{"compound": "fourth transition state in the aqueous cleavage of the Si-O bond of Si(OH)F2-OSiH3 (a cluster model of SiO2) by F⁻", "system": "6 further explicit waters, etchant at 1 mol/L, associative path; at this point: H transfer", "method": "B3LYP-D4/C-PCM", "Si-O distance (bond to the leaving group) [Å]": 1.859, "magnitude of the imaginary frequency [cm-1]": 600}